Simulation summary

Al₃Ag₂PtLu₃ (space group P6̄2m, No. 189), compare: mixture / BEEF-vdW / BEEF-vdW formation energy: -0.584 eV atom⁻¹ / BEEF-vdW ensemble spread in E_form: 0.107 eV atom⁻¹ / spread in the energy relative to the mixture of competing phases: 41 meV/atom / ensemble fraction with E < E(competing-phase mixture): 13 %
CsCl-type nickel monoaluminide, compare: elements / BEEF-vdW / BEEF-vdW formation energy: -0.659 eV atom⁻¹ / BEEF-vdW ensemble spread in E_form: 0.062 eV atom⁻¹; vs experiment: formation enthalpy -118.5 kJ/mol (298 K)
NiLi₃OF₃ (space group P4/mmm, No. 123), compare: mixture / BEEF-vdW / BEEF-vdW formation energy: -2.408 eV atom⁻¹ / BEEF-vdW ensemble spread in E_form: 0.235 eV atom⁻¹ / spread in the energy relative to the mixture of competing phases: 8 meV/atom / ensemble fraction with E < E(competing-phase mixture): 0.0 %
Be₂UC₂ (space group P3̄m1, No. 164), compare: unasked / BEEF-vdW / BEEF-vdW formation energy: -0.133 eV atom⁻¹ / BEEF-vdW ensemble spread in E_form: 0.151 eV atom⁻¹
NaCaAl4 (space group F-43m), compare: mixture / BEEF-vdW / BEEF-vdW formation energy: -0.111 eV atom⁻¹ / BEEF-vdW ensemble spread in E_form: 0.123 eV atom⁻¹ / spread in the energy relative to the mixture of competing phases: 78 meV/atom / ensemble fraction with E < E(competing-phase mixture): 25 %
RbCaO₃H₃ (space group P1, No. 1), compare: mixture / BEEF-vdW / BEEF-vdW formation energy: -1.654 eV atom⁻¹ / BEEF-vdW ensemble spread in E_form: 0.163 eV atom⁻¹ / spread in the energy relative to the mixture of competing phases: 3 meV/atom / ensemble fraction with E < E(competing-phase mixture): 0.0 %
ordered Na₀.₅Li₀.₅BaF₃ (space group P2₁/c, No. 14), compare: mixture / BEEF-vdW (remark: relaxed again to a b axis 9% longer than its try's) / BEEF-vdW formation energy: -3.582 eV atom⁻¹ / BEEF-vdW ensemble spread in E_form: 0.251 eV atom⁻¹ / spread in the energy relative to the mixture of competing phases: 18 meV/atom / ensemble fraction with E < E(competing-phase mixture): 3 %
chernovite-(Y) (yttrium arsenate), compare: structure / BEEF-vdW / BEEF-vdW formation energy: -2.406 eV atom⁻¹ / BEEF-vdW ensemble spread in E_form: 0.199 eV atom⁻¹ / ensemble standard deviation of the energy relative to the lower-energy structure reported in its trial: 39 meV/atom / ensemble probability of being more stable than the lower-energy structure reported in its trial: 75 %
BiCuCa (space group P6₃/mmc, No. 194), compare: mixture / BEEF-vdW / BEEF-vdW formation energy: -0.470 eV atom⁻¹ / BEEF-vdW ensemble spread in E_form: 0.145 eV atom⁻¹ / BEEF-vdW energy relative to the mixture of competing phases: 30 meV/atom / spread in the energy relative to the mixture of competing phases: 54 meV/atom / ensemble fraction with E < E(competing-phase mixture): 28 %
γ-Nb₄N₃, compare: mixture / BEEF-vdW / BEEF-vdW formation energy: -0.917 eV atom⁻¹ / BEEF-vdW ensemble spread in E_form: 0.184 eV atom⁻¹ / spread in the energy relative to the mixture of competing phases: 23 meV/atom / ensemble fraction with E < E(competing-phase mixture): 0.0 %
CuNb₂C (space group P6₃/mmc, No. 194), compare: mixture / BEEF-vdW / BEEF-vdW formation energy: -0.207 eV atom⁻¹ / BEEF-vdW ensemble spread in E_form: 0.118 eV atom⁻¹ / spread in the energy relative to the mixture of competing phases: 23 meV/atom / ensemble fraction with E < E(competing-phase mixture): 0.0 %
Ta2NiB2 (space group P4/mbm), compare: mixture / BEEF-vdW / BEEF-vdW formation energy: -0.643 eV atom⁻¹ / BEEF-vdW ensemble spread in E_form: 0.095 eV atom⁻¹ / spread in the energy relative to the mixture of competing phases: 11 meV/atom / ensemble fraction with E < E(competing-phase mixture): 0.0 %
AgCoCl3 (space group R-3c), compare: mixture / BEEF-vdW / BEEF-vdW formation energy: -0.633 eV atom⁻¹ / BEEF-vdW ensemble spread in E_form: 0.193 eV atom⁻¹ / spread in the energy relative to the mixture of competing phases: 15 meV/atom / ensemble fraction with E < E(competing-phase mixture): 0.0 %
TiH (titanium monohydride) (space group Fm3̄m, No. 225), compare: structure / BEEF-vdW / BEEF-vdW formation energy: -0.247 eV atom⁻¹ / BEEF-vdW ensemble spread in E_form: 0.044 eV atom⁻¹ / ensemble standard deviation of the energy relative to the lower-energy structure reported in its trial: 38 meV/atom / ensemble probability of being more stable than the lower-energy structure reported in its trial: 12 %
NbTiN₂ (space group R3̄m, No. 166), compare: elements / BEEF-vdW / BEEF-vdW formation energy: -1.273 eV atom⁻¹ / BEEF-vdW ensemble spread in E_form: 0.218 eV atom⁻¹
CsK2P (space group Fm-3m), compare: mixture / BEEF-vdW / BEEF-vdW formation energy: -0.178 eV atom⁻¹ / BEEF-vdW ensemble spread in E_form: 0.167 eV atom⁻¹ / spread in the energy relative to the mixture of competing phases: 14 meV/atom / ensemble fraction with E < E(competing-phase mixture): 0.0 %